DFT results

Q: What does M06-SX give for Zn2SnSeS3 (Cm)?
A: The ΔE_mix vs. I-42m Zn2SnSe4 and I-42m Zn2SnS4 is 3.056 meV per atom.